First-principles data

| compound | space group | system | method | remark | energy of substitution [eV] |
|---|---|---|---|---|---|
| monoclinic In₂Te₂S | No. 8 | tin dopant on an indium site (SnIn) (next to 1 S and 3 Te), 1/12 substitution | r2SCAN meta-GGA | doubtful: it includes the strain energy of another functional's geometry | 1.32 |
| tetragonal ordered Si₀.₅Ge₀.₅ | No. 119 | arsenic dopant on a germanium site (AsGe) (next to 2 Ge and 2 Si), -0.8% (001) epitaxial strain, dopant fraction 1/15 | PET-OMAD-S (machine-learned potential) | - | 0.39 |
| trigonal MoSiC₂ | No. 156 | iron dopant on a molybdenum site (FeMo) (site 1 of 2), 1/8 substitution | DFT (PBE) | doubtful: it includes the strain energy of another functional's geometry | 0.51 |
| InGaO3 | Cm | Hg substituting for In (6-fold site), 1 in 6 | r2SCAN meta-GGA | doubtful: it includes the strain energy of another functional's geometry | 5.21 |
| rhombohedral ordered In₁.₅Ga₀.₅O₃ | No. 146 | zinc dopant on an indium site (ZnIn) (site 3 of 3), 1/12 substitution | DFT (PBEsol) | - | 2.50 |
| C15 ZrMo2 | Fd-3m | Hf substituting for Zr, 1 in 8 | PET-MAD-S 1.6 (machine-learned potential) | - | -0.05 |
| orthorhombic ordered Hf₁.₇₅Ti₀.₂₅CN | No. 25 | zirconium dopant on a hafnium site (ZrHf) (site 5 of 5), 1/14 substitution | PET-OMat-S (machine-learned potential) | - | 0.13 |
| rhombohedral PbMgSeTe | No. 160 | bismuth dopant on a lead site (BiPb), 1/7 substitution | PET-OMat-S (machine-learned potential) | - | 0.82 |
| Ag6InSn | P4/mmm | Zn substituting for Sn, 1 in 4 | DFT (PBEsol) | doubtful: it includes the strain energy of another functional's geometry | 0.15 |
| trigonal MgCdZnS₃ | No. 156 | bromine dopant on a sulfur site (BrS) (next to 3 Cd and 3 Zn), 1/12 substitution | PBE+D3 | doubtful: it includes the strain energy of another functional's geometry | 0.38 |
| rhombohedral WTi₃C₄ | No. 166 | magnesium dopant on a titanium site (MgTi) (site 2 of 2), 1/12 substitution | MACE-MPA-0 (machine-learned potential) | - | 3.32 |
| monoclinic MgZn₅O₆ | No. 8 | tin dopant on a zinc site (SnZn) (site 1 of 5), 1/15 substitution | DFT (PBE) | doubtful: it includes the strain energy of another functional's geometry | 1.71 |
| orthorhombic SrB₄S₇ | No. 31 | barium dopant on a strontium site (BaSr), 1/4 substitution | PBEsol+D3 | doubtful: it includes the strain energy of another functional's geometry | -0.26 |
| LuScSi2O7 | C2 | N substituting for O (site 3 of 4), 1 in 21 | r²SCAN+rVV10 | doubtful: it includes the strain energy of another functional's geometry | 5.17 |
| monoclinic ordered AlP₀.₄As₀.₆ | No. 8 | tin dopant on an arsenic site (SnAs) (site 3 of 3), 1/9 substitution | DFT (PBE) | - | 2.42 |
| AgInSSe | R3m | As substituting for S, 1 in 7 | SevenNet-l3i5 (machine-learned potential) | - | 0.92 |